With DFT (r2SCAN), we obtain for Co2Cu5(11-20) (#166) (6.2 Å film) a density of states within about 0.2 eV of the Fermi level of 0.472 states/eV per atom, a spin polarisation near the Fermi level of -35.87 % and a largest spin moment on one atom of 2.113 μB.
Calculations on the (110) surface of RbAgC2 (P4/mmm) (9.5 Å film) with hybrid DFT (HSE06) yield an electron affinity of 2.00 eV.
With DD-r2SCANH, we obtain for a neutral V_O center in Ba2ZnO2Cl2 (#12) (28-atom cell) a calculated widest gap near the Fermi level of 4.399 eV and a calculated gap between filled and empty levels of 4.399 eV.
With DFT (PBEsol), we obtain for a Rh_Si center in β-Y2Si2O7 (1 in 6) a net spin moment of the cell of 1 μB and a largest spin moment on one atom of 0.458 μB.
Calculations on SrCaMnSe3 (Cmcm) with hybrid DFT (HSE06) (remark: not the ground state) yield a calculated widest gap near the Fermi level of 2.167 eV, a calculated gap between filled and empty levels of 2.167 eV and a largest spin moment on one atom of 4.430 μB.
Calculations on MgRh3In2 (#164) with DFT (r2SCAN) yield a lattice constant a of 4.482 Å and a lattice constant c of 5.472 Å.
Calculations on a Sb_Se center (site 1 of 4) in TaW3S4Se4 (#8) (12.5% Sb) with OFR2 yield a density of states within about 0.4 eV of the Fermi level of 0.275 states/eV per atom.
With DFT (PBEsol), we obtain for LaRhPdSi2 (I-4m2) a density of states within about 0.4 eV of the Fermi level of 0.701 states/eV per atom.
Calculations on an I_Te center (next to 3 Pd) in HfPdTe4 (#164) (1 in 16) with r2SCAN+SOC yield a density of states within about 0.4 eV of the Fermi level of 0.456 states/eV per atom.
Calculations on MnFe2Ni(11-20) (#156) (3.7 Å film) with DFT (PBEsol) (remark: doubtful: the cells may differ in a second way, such as a distortion that only some of them made, so their differences needn't come from the stated change) yield a work function of 4.10 eV.
With EAM (force field), we obtain for Fe3Ni2 (Pmna) a volume of 11.7 Å³/atom.
With BEEF-vdW, we obtain for a Ga_Sn center (site 2 of 3) in La2Ni3IrSn4 (#21) (1 in 12) (remark: doubtful: it includes the strain energy of another functional's geometry) a substitution energy of -0.03 eV.
With hybrid DFT (HSE06), we obtain for Ti2RuCoSi2(100) (#31) (7.6 Å film) a work function of 4.39 eV.
With DFT-LDA, we obtain for CaBi(110) (#123) (5.2 Å film) a density of states within about 0.2 eV of the Fermi level of 1.170 states/eV per atom.
With DFT (PBEsol), we obtain for MgCd2Y4Ag (#107) a formation energy of -0.30 eV/atom.
With r2SCAN+D3(BJ), we obtain for a 2D sheet of TaSe2 (#166) (4 layers) a mean distance to the nearest neighbour of 2.591 Å, a height between the outermost atoms of 22.50 Å and a mean spacing of the layers of 6.411 Å.